## SrAgO₂ in C2/m
DFT-PBEsol results
formation enthalpy: -1.5 eV/atom

## GaAl₆P₄As₃ in R3m, +1% biaxial strain in the (11-20) plane
PET-OMat-S (machine-learned potential) results
strain energy E_s: 2.041 meV per atom
average in-plane stress (σ_xx + σ_yy)/2 (tensile > 0): 1.517 GPa

## CoAgInSe3 in Cm
DFT-HSE06 results
remark: not the ground state
average of the 4 shortest interatomic distances from the Co site: 2.464 Å

## AgInSn in P42/mmc
HISS results
cell volume per atom: 25 Å^3/atom

## LiO₂Cl in Cmcm, at 1 GPa
BEEF-vdW results
remark: without LO-TO splitting
highest optical phonon frequency at Γ: 800 cm⁻¹

## K2ScSbTe2S2 in P2/m
r2SCAN+rVV10 results
remark: doubtful
orientationally averaged effective hole mass (harmonic average): 0.473 m_e

## ordered Mg₀.₅Hg₀.₅S in I4̄2d
PET-OMat-S (machine-learned potential) results
bulk elastic modulus: 52 GPa

## CsRbS2 in Imm2
r2SCAN+D3(BJ) results
CBM effective mass: 0.69 m_e